Calculated properties

Within DFT-HSE06, ZnBa2AsSb in P21/m, No. 11 is found to have a lattice constant a of 7.944 Å, a lattice constant b of 4.635 Å, a lattice constant c of 10.06 Å, a density of 5.024 g/cm³, a mean distance to the nearest neighbour of 2.765 Å and a β of the conventional cell of 106.7 °.